Q: What does r²SCAN give for MgCdZn2S4 [R3m]?
A: The electron band mass is 0.21 m₀.

Task: estimate the r2SCAN+rVV10 result for Ca2 Mn1 O6 Sb1 [C2/m] (sheared by +2.4% between the [001] and [010] axes) (remark: not the ground state).
Answer: electron band mass 1.15 m₀

Q: What does GAM give for Hf1 O4 Si1 [I4₁/amd] (uniaxial strain ε = -1% along [001]) (remark: doubtful)?
A: The electron band mass is 3.59 m₀.

Q: What does TASK give for NaAgS [Cmme]?
A: The electron band mass is 0.41 m₀.